r2SCAN predicts that NiRh5Ga6 (C2/m) has a DOS at E_F of 0.29 per eV per atom.
r2SCAN predicts that tetragonal CaIrGe (P4/nmm, no. 129) has a DOS at E_F of 0.51 per eV per atom.